{"compound": "Na2TlInS4", "space_group": "I-4, no. 82", "method": "r2SCAN", "net magnetic moment μ [μB per atom]": 0.00}
{"compound": "TmTa2Ru4Ga", "space_group": "P4/mmm, no. 123", "method": "r2SCAN", "remark": "4f moments left out", "net magnetic moment μ [μB per atom]": 0.00}
{"compound": "Cs3Cr2H3F6", "space_group": "P3m1, no. 156", "method": "r2SCAN+rVV10", "mean atomic volume [Å³ per atom]": 17.1}
{"compound": "CoWCl5", "space_group": "Cmme", "method": "r2SCAN+U+rVV10", "site magnetic moment (max.) [μB]": 2.58, "volume magnetization μ0M [T]": 0.00, "E(lowest non-FM order) − E(FM) [meV per magnetic atom]": -159}